Calculated properties

YIn3N4 in Cmmm, -0.75% equibiaxial strain in (100) by DFT-PBE => volume 13.4 A^3/atom
CaZnFe4O8 in R3m, uniaxial [1-100] strain of -1.5% by DFT-PBE => volume 11.3 A^3/atom